Calculated properties

- substitutional Ti on the Pd site in amorphous Pd80Si20, mean across local environments, one per site: RPBE on r²SCAN geometries (remark: the same calculation in r2SCAN missed its lab check; a learned potential made the glass; sites were chosen for an easy hop of the host's atom) activation energy of the vacancy hop relative to that of Pd itself (difference in barriers minus vacancy binding) 0.18 eV